Calculated properties

Calculations on CuIr<sub>2</sub>Ta (P4/mmm) with DFT-r2SCAN yield a N(E) within ~0.4 eV of E<sub>F</sub> of 0.262 states/eV per atom.
With DFT-PBEsol, we obtain for La2Au4Ag3 (Fmmm) a softest optical mode frequency at q = 0 (negative if unstable) of 29.54 cm-1.
With SevenNet-0 (machine-learned potential), we obtain for Bi<sub>2</sub>In<sub>2</sub>Zr<sub>3</sub>Hf<sub>5</sub> (Imm2) (remark: doubtful: it relaxed to a cell whose proportions differ from the given one's by over 8%) a shear modulus (VRH average) of 24.74 GPa, a Young's modulus (Voigt–Reuss–Hill average) of 68.69 GPa, a max. Γ phonon freq. (computed cell) of 139.8 cm-1, a mixing enthalpy with respect to Cmmm Hf<sub>4</sub>InBi and Cmmm Zr<sub>4</sub>InBi of 1.657 meV/atom, a ν<sub>VRH</sub> of 0.388 and a v<sub>L</sub> (polycrystal) of 3.518 km s⁻¹.
Calculations on Tl<sub>Sc</sub>[0] in TlSc<sub>3</sub>B (Pm-3m) (35-atom cell) with DFT-PBEsol yield a N(E) within ~0.4 eV of E<sub>F</sub> of 0.773 states/eV per atom.